Calculated properties

Cmcm BaZnOS(010) on R-3m KBiS2(10-14) / r²SCAN+rVV10 / work of separation 0.39 J/m² / shortest distance across 2.93 Å / interface dipole 0.65 eV
Fm-3m GeTe(110) on Fd-3m La2Hf2O7(110) / r²SCAN+rVV10 / work of separation 0.53 J/m² / shortest distance across 1.83 Å / interface dipole 1.18 eV
film of silicon(110) on cesium dichloroiodide (01-12) / r²SCAN+rVV10 / work of separation 1.40 J/m² / shortest distance across 2.07 Å / interface dipole -1.40 eV
R-3m NaN3(01-12) on R-3c Ga2O3(01-12) / r²SCAN+rVV10 / work of separation 0.83 J/m² / shortest distance across 2.09 Å / interface dipole -1.69 eV
film of silicon ditelluride (10-10) on tantalum trisulfide (10-1) / r²SCAN+rVV10 / work of separation 0.12 J/m² / shortest distance across 3.50 Å / contact potential -0.17 eV
film of Ca3Ti2O7(110) on tantalum(V) nitride (110) / r²SCAN+rVV10 / work of separation 1.67 J/m² / shortest distance across 1.93 Å / interface dipole -1.87 eV
nickel monoaluminide (110) bonded to niobium disilicide (11−21) / r²SCAN+rVV10 / work of separation 3.06 J/m² / work of adhesion (at most twice the metal's surface energy) 3.06 J/m² / contact angle 58 degrees / spacing 1.81 Å
film of indium nitride (10-10) on silver selenate (001) / r²SCAN+rVV10 / work of separation 1.27 J/m² / shortest distance across 2.14 Å / interface dipole -1.48 eV
Pna21 BiInO3(010) on Pbam PbZrO3(100) / r²SCAN+rVV10 / work of separation 0.86 J/m² / shortest distance across 2.13 Å / interface dipole -0.48 eV
Pnnm In4Se3(010) on Pm-3m Mg3NF3(100) / r²SCAN+rVV10 / work of separation 0.31 J/m² / shortest distance across 2.58 Å / interface dipole 1.04 eV
film of rhombohedral indium monoselenide (0001) on barium triselenide (101) / r²SCAN+rVV10 / work of separation 0.29 J/m² / shortest distance across 3.21 Å / interface dipole 0.28 eV
film of Nb5N6(0001) on MgPd(111) / r²SCAN+rVV10 / work of separation 2.42 J/m² / shortest distance across 2.07 Å / contact potential 0.09 eV
P42/mnm TiO2(110) on F-43m BN(110) / r²SCAN+rVV10 / work of separation 0.38 J/m² / shortest distance across 1.51 Å / interface dipole -0.85 eV
film of diplatinum silicide (100) on ditantalum boride (001) / r²SCAN+rVV10 / work of separation 4.55 J/m² / shortest distance across 2.64 Å / contact potential 0.35 eV
P4/mmm TiAl(110) on P6/mmm NbB2(10-11) / r²SCAN+rVV10 / work of separation 3.37 J/m² / shortest distance across 2.19 Å / contact potential -0.19 eV
P-3m1 Tm2O2S(0001) on P42/mnm SnO2(100) / r²SCAN+rVV10 / work of separation 1.77 J/m² / shortest distance across 2.05 Å / interface dipole -2.14 eV